First-principles data

calcium hafnium sulfide in Cmcm, orthorhombic, gap: HSE06, wavelength: 589, thickness: 500 by an independent-particle absorption spectrum (PBEsol, shifted to HSE06's gap) → calculated height of the onset of absorption above the band gap 0.75 eV, refractive index at 589 nm 3.27, birefringence at 589 nm 0.520
stannous sulfide in P2₁3, cubic, gap: own, wavelength: 589, thickness: 500 by r²SCAN → calculated height of the onset of absorption above the band gap 0.05 eV, calculated Kane energy of the transition across the least direct gap 0.97 eV, spread of the onset of absorption between polarisations 0.00 eV, absorption coefficient at 589 nm 6.86 per μm, limiting solar efficiency of a film 500 nm thick 21.7 %, refractive index at 589 nm 3.97; vs measured: SnS (orthorhombic): refractive index 3.6 (single crystal, infrared, extrapolated to zero wavelength, excluding lattice and free-carrier parts, infrared reflection)
alpha-copper(I) gallium oxide, gap: HSE06, wavelength: 290, thickness: 500 by an independent-particle absorption spectrum (r2SCAN+rVV10, shifted to HSE06's gap) → calculated height of the onset of absorption above the band gap 1.93 eV, refractive index at 290 nm 2.82, birefringence at 290 nm 0.867
tin(II) oxide in Pmc2₁, orthorhombic, gap: HSE06, wavelength: 589, thickness: 500 by an independent-particle absorption spectrum (r2SCAN, shifted to HSE06's gap) → calculated height of the onset of absorption above the band gap 0.60 eV, spread of the onset of absorption between polarisations 0.24 eV, absorption coefficient at 589 nm 1.12 per μm, limiting solar efficiency of a film 500 nm thick 13.2 %, refractive index at 589 nm 3.01, birefringence at 589 nm 0.476; vs measured: SnO (P4/nmm): refractive index 2.78 (at 589 nm)
ScAs2P3 in P21/m, gap: G0W0, wavelength: 1064, thickness: 500 by an independent-particle absorption spectrum (r2SCAN, shifted to G0W0's gap) → calculated height of the onset of absorption above the band gap 0.60 eV, absorption coefficient at 1064 nm 1.25 per μm, refractive index at 1064 nm 4.19, birefringence at 1064 nm 0.573
KB2PO6 in Cc, gap: HSE06, wavelength: 250, thickness: 500 by an independent-particle absorption spectrum (r2SCAN+rVV10, shifted to HSE06's gap) → calculated height of the onset of absorption above the band gap 0.64 eV, refractive index at 250 nm 1.55, birefringence at 250 nm 0.044
AgNbMoO₆ in P-42₁m, tetragonal, gap: HSE06, wavelength: 589, thickness: 500 by an independent-particle absorption spectrum (r2SCAN, shifted to HSE06's gap) → calculated height of the onset of absorption above the band gap 0.24 eV, refractive index at 589 nm 2.53, birefringence at 589 nm 0.088
CaNb2WSe6 in P-62m, gap: own, wavelength: 589, thickness: 500 by r²SCAN → calculated height of the onset of absorption above the band gap 0.18 eV, calculated Kane energy of the transition across the least direct gap 0.00 eV, spread of the onset of absorption between polarisations 0.71 eV, absorption coefficient at 589 nm 30.02 per μm, limiting solar efficiency of a film 500 nm thick 27.4 %, refractive index at 589 nm 4.20
BaSrTh₂N₄ in P-6m2, hexagonal, gap: HSE06, wavelength: 589, thickness: 500 by an independent-particle absorption spectrum (r2SCAN+rVV10, shifted to HSE06's gap) → calculated height of the onset of absorption above the band gap 0.24 eV, refractive index at 589 nm 2.96, birefringence at 589 nm 0.231
CaIn₂P₂ in P6₃/mmc, hexagonal, gap: HSE06, wavelength: 589, thickness: 500 by an independent-particle absorption spectrum (r2SCAN, shifted to HSE06's gap) → calculated height of the onset of absorption above the band gap 0.38 eV, spread of the onset of absorption between polarisations 0.94 eV, absorption coefficient at 589 nm 2.84 per μm, limiting solar efficiency of a film 500 nm thick 22.1 %, refractive index at 589 nm 3.70, birefringence at 589 nm 0.318
NaNbTe₂ in P6₃/mmc, hexagonal, gap: HSE06, wavelength: 1064, thickness: 500 by an independent-particle absorption spectrum (r2SCAN+rVV10, shifted to HSE06's gap) → calculated height of the onset of absorption above the band gap 0.31 eV, spread of the onset of absorption between polarisations 0.45 eV
Cd2B5O9I·H2O in P1, gap: HSE06, wavelength: 532, thickness: 500 by an independent-particle absorption spectrum (PBEsol, shifted to HSE06's gap) → calculated height of the onset of absorption above the band gap 0.17 eV, spread of the onset of absorption between polarisations 0.36 eV, absorption coefficient at 532 nm 0.00 per μm, limiting solar efficiency of a film 500 nm thick 0.0 %, refractive index at 532 nm 1.91, birefringence at 532 nm 0.056
KAuTe2 in P4/mbm, gap: HSE06, wavelength: 589, thickness: 500 by an independent-particle absorption spectrum (r2SCAN+rVV10, shifted to HSE06's gap) → calculated height of the onset of absorption above the band gap 0.45 eV, spread of the onset of absorption between polarisations 0.03 eV, absorption coefficient at 589 nm 46.94 per μm, limiting solar efficiency of a film 500 nm thick 20.7 %, refractive index at 589 nm 4.17, birefringence at 589 nm 1.918
RbNbS2 in R3m, gap: HSE06, wavelength: 589, thickness: 500 by an independent-particle absorption spectrum (r2SCAN+rVV10, shifted to HSE06's gap) → calculated height of the onset of absorption above the band gap 0.40 eV, spread of the onset of absorption between polarisations 0.26 eV, absorption coefficient at 589 nm 30.47 per μm, limiting solar efficiency of a film 500 nm thick 21.1 %, refractive index at 589 nm 3.47, birefringence at 589 nm 1.308
Li₂Ge₃ON₄ in Cm, monoclinic, gap: HSE06, wavelength: 589, thickness: 500 by an independent-particle absorption spectrum (r2SCAN, shifted to HSE06's gap) → calculated height of the onset of absorption above the band gap 0.28 eV, refractive index at 589 nm 2.11, birefringence at 589 nm 0.037
NaCaCuO₂ in I4mm, tetragonal, gap: HSE06, wavelength: 589, thickness: 500 by an independent-particle absorption spectrum (r2SCAN, shifted to HSE06's gap) → calculated height of the onset of absorption above the band gap 0.82 eV, refractive index at 589 nm 2.07, birefringence at 589 nm 0.011
Na₂CuAs in Cmcm, orthorhombic, gap: HSE06, wavelength: 589, thickness: 500 by an independent-particle absorption spectrum (r2SCAN+rVV10, shifted to HSE06's gap) → calculated height of the onset of absorption above the band gap 0.34 eV, spread of the onset of absorption between polarisations 0.49 eV, absorption coefficient at 589 nm 28.26 per μm, limiting solar efficiency of a film 500 nm thick 25.3 %, birefringence at 589 nm 1.704
Be(OH)F in Pmn2₁, orthorhombic, gap: G0W0, wavelength: 157, thickness: 500 by an independent-particle absorption spectrum (r2SCAN, shifted to G0W0's gap) → calculated height of the onset of absorption above the band gap 0.20 eV, spread of the onset of absorption between polarisations 0.52 eV, absorption coefficient at 157 nm 0.00 per μm, limiting solar efficiency of a film 500 nm thick 0.0 %, Abbe number 151.2
SbSeI in C2/m, gap: own, wavelength: 589, thickness: 500 by r2SCAN+D4 → calculated height of the onset of absorption above the band gap 0.29 eV, calculated Kane energy of the transition across the least direct gap 0.00 eV, spread of the onset of absorption between polarisations 0.23 eV, absorption coefficient at 589 nm 15.12 per μm, limiting solar efficiency of a film 500 nm thick 22.9 %, refractive index at 589 nm 4.43
Zr₂SnO₅ in P2₁/c, monoclinic, gap: G0W0, wavelength: 589, thickness: 500 by an independent-particle absorption spectrum (r2SCAN, shifted to G0W0's gap) → calculated height of the onset of absorption above the band gap 0.21 eV, refractive index at 589 nm 2.35, birefringence at 589 nm 0.061
Sc2(CN2)3 in C2/m, gap: HSE06, wavelength: 589, thickness: 500 by an independent-particle absorption spectrum (r2SCAN, shifted to HSE06's gap) → calculated height of the onset of absorption above the band gap 0.34 eV, spread of the onset of absorption between polarisations 0.10 eV
AsPSe₃ in R3, rhombohedral, gap: HSE06, wavelength: 589, thickness: 50 by an independent-particle absorption spectrum (r2SCAN, shifted to HSE06's gap) → calculated height of the onset of absorption above the band gap 0.10 eV, refractive index at 589 nm 5.27, birefringence at 589 nm 1.352
RbAuBr3 in C2/m by an independent-particle absorption spectrum (r2SCAN+rVV10, shifted to HSE06's gap) → calculated height of the onset of absorption above the band gap 0.09 eV
Ag2BeGeTe4 in I-4, gap: HSE06, wavelength: 589, thickness: 500 by an independent-particle absorption spectrum (r2SCAN+rVV10, shifted to HSE06's gap) → calculated height of the onset of absorption above the band gap 0.35 eV, spread of the onset of absorption between polarisations 0.18 eV, absorption coefficient at 589 nm 43.69 per μm, limiting solar efficiency of a film 500 nm thick 23.4 %, refractive index at 589 nm 3.53, birefringence at 589 nm 1.184